{"formula": "unsupported (001) nanosheet comprising 6 cationic layers of m-Hf₀.₅Zr₀.₅O₂ (P21/c)", "case": "Hf and Zr alternating by plane, 2×1 in-plane cell, bare surfaces, substitutional Sr on Hf (1) and O vacancies (1) per 53 Å² cell, dopants in the outermost cation layer at the face with the lower undoped vacuum level", "xc": "LDA on r2SCAN+rVV10 geometries", "remark": "the same calculation in r2SCAN+rVV10 missed its lab check; includes a lasting rearrangement of the host", "Sr dopant segregation energy from the center of the film (negative favors segregation) [eV per Sr]": -2.644}